| Formula | Space group | Case | Method | Density of electronic states g(E) within roughly 0.4 eV on either side of the Fermi level [states/eV per atom] |
|---|---|---|---|---|
| Sn | P6_3/mmc | - | DFT-r2SCAN | 0.060 |
| MoNbCN | P3m1 | - | DFT-PBE | 0.376 |
| TaNbC2 | R-3m | N substituting for C, 1 in 14 | DFT-r2SCAN | 0.317 |
| ordered Sn0.125Ge0.625Si0.25 | P3m1 | neutral point defect Si_{Ge} (site 5 of 5), 32-atom supercell | DFT-PBE | 0.079 |
| B2 TiRu | Pm-3m | - | revTPSS | 0.273 |
| AlNb6SiC4 | P-6m2 | - | DFT-r2SCAN | 0.368 |
| beta-tin Si | - | - | DFT-PBEsol | 0.344 |
| hcp Os | - | point defect Ru_{Os}, 1 out of 36 | DFT-PBEsol | 0.570 |
| PtZrSe3Te | P3m1 | neutral point defect V_{Se} (site 2 of 3), 24-atom supercell | LAK | 0.245 |
| NbW2MoSe8 | P-6m2 | - | DFT (LDA) | 0.236 |
| PtTiSi2 | Pm | point defect Ag_{Pt} (site 2 of 4), 1 out of 8 | DFT-r2SCAN | 0.502 |
| CrB-type CaSi | Cmcm | - | DFT-r2SCAN | 0.354 |